Simulation summary

1. Al1 Ga1 In1 P3 (P6_3mc): r²SCAN calculated direct gap E_g,dir 1.462 eV
2. Bi1 Li1 Nb1 O6 Sc1 (Pm): GGA-PBEsol calculated direct gap E_g,dir 2.943 eV